We ran r2SCAN+D3(BJ) on Mo1 Se8 Ti1 W2 [#25] and found that its formation enthalpy is -0.8 eV atom⁻¹.
When Au3Y3SeS5 [R3] is calculated with GGA-PBE, the ρ_calc is 6.031 g/cc, the mean nearest-neighbour distance is 2.599 Å, the a-axis lattice constant is 7.734 Å, the c is 17.49 Å, the mean interatomic distance between sulfur and its 4 nearest neighbouring atoms is 2.639 Å and the mean interatomic distance between selenium and its 4 nearest neighbouring atoms is 2.736 Å.
We ran GGA-PBE on the Pd1 Te2 (001) surface [#205] (6.8 Å slab) and found that its EA is 4.7 eV.
We ran GGA-PBEsol on In replacing Si (site 3 of 3) in Ba1 Si2 [#62] (1-in-16 replacement) and found that its ΔE_sub is 0.7 eV.
We ran LAK on a neutral Ti vacancy in Ti2CSn MAX phase [P63/mmc] (32-atom cell, from the pure elements) (remark: doubtful: it includes the strain energy of another functional's geometry) and found that its energy of formation is 3.5 eV.
We ran GGA-PBEsol on La1 Lu1 O7 Zr2 [#74] and found that its average electron effective mass is 0.63 m_0.
We ran GGA-PBE on the hcp Rh (0001) surface [#194] (19.5 Å slab) and found that its mean density of states in a window of roughly ±0.2 eV centred on E_F is 1.745 states/eV per atom.
When the rutile SnO2 (001) surface (6.4 Å slab) is calculated with rigid-ion Morse (force field), the surface formation energy is 2.4 J m-2.
We ran GGA-PBE on Ga6P3SbAs2 [C2] and found that its ρ_calc is 4.678 g/cc, its mean nearest-neighbour distance is 2.440 Å, its a-axis lattice constant is 12.76 Å, its b-axis lattice constant is 5.691 Å, its c is 8.075 Å and its lattice parameter β (conventional cell) is 108.6 deg.
We ran HSE on the Si-I (110) surface (11.5 Å thick hydrogen-passivated film) and found that its ionization potential is 5.1 eV.
We ran MACE-MPA-0 (machine-learned potential) on Pd1 Pt3 Si4 [#26] and found that its Debye temperature from elastic constants is 329.3 K.
We ran GGA-PBE on ordered Sc0.4In0.4Al0.2N [#12] (remark: doubtful: it includes the strain energy of another functional's geometry) and found that its formation enthalpy is -1.0 eV atom⁻¹.
We ran HSE06@PBE on N replacing O (site 1 of 10) in O10 Sb1 Ta3 [#6] (with 10% nitrogen) and found that its theoretical largest energy gap near the Fermi level is 2.705 eV, its theoretical E_LUMO − E_HOMO is 2.705 eV, its total magnetization of the cell is 1 Bohr magnetons and its highest spin magnetic moment among all atomic sites is 0.322 Bohr magnetons.
We ran GGA-PBEsol on the (110) surface of ScAlN2 [P4/mmm] (4.3 Å film) and found that its surface formation energy is 1.2 J m-2.
We ran PBE+D3(BJ) on a neutral S-on-Mo antisite in Mo1 S4 Ti1 [#187] (supercell size: 24 atoms, reference: pure elements) and found that its energy of formation is 5.5 eV.
We ran GGA-PBEsol on a (100) film of InBi (about 7 Å thick, with As for the outermost Bi) (remark: doubtful) and found that its mean density of states in a window of roughly ±0.2 eV centred on E_F is 0.285 states/eV per atom.
When Al replacing Zn (site 2 of 4) in Mg2 S3 Se3 Zn4 [#156] (1-in-12 replacement) is calculated with r²SCAN, the a-axis lattice constant is 3.984 Å, the c is 19.59 Å, the ⟨d⟩ from the doped site to its 4 NNs is 2.346 Å and the change in cell volume per atom is 1.183 %.
We ran GGA-PBE on the ordered PdGe0.5Si0.5 (010) surface [#11] (7.0 Å slab) (remark: doubtful: it includes the strain energy of another functional's geometry) and found that its surface formation energy is 1.2 J m-2.
We ran LDA on Cl replacing Se (site 7 of 7) in ordered MoS0.25Se1.75 [#156] (1-in-21 replacement) (remark: doubtful: it includes the strain energy of another functional's geometry) and found that its ΔE_sub is 0.4 eV.
When Al substituting for Si in SiGe [Pmma] (1 in 16) is calculated with rSCAN, the theoretical largest energy gap near the Fermi level is 0.500 eV and the theoretical E_LUMO − E_HOMO is 0.000 eV. Experiment gives Si0.5Ge0.5 (alloy, amorphous) an optical gap of 1.45 eV (film, hydrogenated a-Si,Ge:H, about 50 at.% Ge, glow discharge, Tauc plot).
When a neutral vacant Mo site (next to 3 S and 3 Se) in ordered MoS0.5Se1.5 [#156] (calculated in a cell of 24 atoms) is calculated with PBE+D3(BJ) (remark: doubtful), the total magnetization of the cell is 0.374 Bohr magnetons and the highest spin magnetic moment among all atomic sites is 0.077 Bohr magnetons.
We ran rev-vdW-DF2 on a sheet of SnSb2Te4 [R-3m] (2 layers) (remark: doubtful) and found that its cleavage energy is 0.4 J m-2.
We ran GGA-PBEsol on Ir1 O8 Ru2 Ti1 [#35] and found that its mean density of states in a window of roughly ±0.4 eV centred on E_F is 0.549 states/eV per atom.
We ran GGA-PBEsol on O replacing C in α-Ta2C (1-in-9 replacement) and found that its mean density of states in a window of roughly ±0.4 eV centred on E_F is 0.326 states/eV per atom.